[r²SCAN] NbLaPO (100) (space group No. 129), 12.0 Å thick layer: surface energy = 1.45 J/m2